Relaxed structures from a DFT study of the gas-phase protolysis SiCl(CH3)3 + PH3 → CH3Si(CH3)2PH2 + HCl

They can include metastable forms and fragments. Learned potentials proposed many of the starting structures.

An intermediate (3 C, 1 Cl, 12 H, 1 P and 1 Si atoms, singlet), relaxed in ωB97X-D3(BJ):
18
pbc="F F F"
C -1.195 1.341 -0.778
H -1.678 1.86 0.065
H -1.961 0.79 -1.339
H -0.742 2.108 -1.429
Si 0.138 0.193 -0.184
C 0.939 -0.857 -1.488
H 1.658 -1.565 -1.044
H 1.496 -0.204 -2.18
H 0.185 -1.425 -2.048
C 1.434 1.141 0.779
H 2.198 0.47 1.202
H 0.987 1.715 1.606
H 1.946 1.855 0.113
Cl -2.16 -1.924 -0.527
P -0.765 -1.19 1.381
H -0.447 -2.548 1.394
H -2.023 -0.922 1.921
H -0.01 -0.838 2.555
